DFT results

According to PBEsol, LiAgGa2S4 in No. 82 has a static relative permittivity of 8.8.
According to GLLB-SC, Ga2GeTe in No. 122 has a directionally averaged hole effective mass (harmonic mean) of 0.085 m_e.
At the PBEsol level, SrCaAuBi in No. 216 (remark: doubtful: the gap is so narrow that the bands may be inverted) shows a directionally averaged hole effective mass (harmonic mean) of 0.134 m_e.
According to PET-MAD-S 1.6 (machine-learned potential), YTiN2 in No. 166 (remark: without LO-TO splitting) has a highest optical phonon frequency at Γ of 608 cm⁻¹.
At the TASK level, In2B3P5 in No. 44 shows a density of states within about 0.2 eV of the Fermi energy of 0.057 states/eV per atom.
According to SCAN+rVV10, ScMn2Si2 in No. 139 has a density of states within about 0.4 eV of the Fermi energy of 0.516 states/eV per atom, a spin polarization around the Fermi energy of -20.82 % and a maximum site-projected spin moment of 2.369 Bohr magnetons.
According to r2SCAN, NaLi2Au3C6 in No. 155 has a static relative permittivity of 7.3.
At the HSE06 level, KAu2PSe4 in No. 23 (P = 3 GPa) (remark: without LO-TO splitting) shows a highest optical phonon frequency at Γ of 450 cm⁻¹.